When monoclinic Pt2Ta2SiGe (Pm, monoclinic) is calculated with optB86b-vdW (remark: doubtful: it includes the strain energy of another functional's geometry), the energy of mixing from TaPtGe and TaPtSi in the P21/m structure is 8.503 meV/atom.